DFT results

the reaction Mo(CH2CCH2)* → Mo* + CH2CCH2* on Mo(111) was studied in r2SCAN+rVV10//rev-vdW-DF2 (remark: the same calculation in rev-vdW-DF2 missed its lab check; the saddle has no imaginary mode on a rigid slab), where its E_a from the adsorbed reactant equals 0.82 eV. H loss from cyclo[C(CH3)CH2CH2CH2CH]* to the surface, giving cyclo[C(CH3)CH2CH2CHCH]* + H*, on Ru(0001) was studied in r2SCAN+rVV10//rev-vdW-DF2 (remark: the same calculation in rev-vdW-DF2 missed its lab check), where its E_a from the adsorbed reactant equals 0.29 eV and its E_TS relative to the gas-phase reactant equals -1.60 eV.